DFT results

According to PET-OMat-S (machine-learned potential), Ba2InNbO6 (P4/mmm) has a G_H of 74.93 GPa, an E_VRH of 188.5 GPa, a C11 of 256.6 GPa, a C12 of 83.82 GPa, a C13 of 76.41 GPa and a C33 of 193.8 GPa.

According to HSE06+D3(BJ), ScInN2 (R-3m) (+1.5% uniaxial strain along [1-100]) has a computed minimum direct band gap of 3.321 eV.